[r²SCAN molecular dynamics] monolayer MoS2 containing O_S substitutional defects at 8.6 nm⁻², recoil ejection of MoO from the surface, kick along the outward surface normal applied to MoO as a unit, bridging ligands included, 3 Mo-S, 2 Mo-O and 2 O-Mo surface bonds, Mo 1.63 Å beneath the topmost atom, 1.40 nm² supercell, T = 0 K (remark: not checked against measurements): outward translational energy of desorbed MoO (estimated, 18.8 eV recoil) = 1.49 eV, outward translational energy of desorbed MoO (estimated, 20.48 eV recoil) = 3.84 eV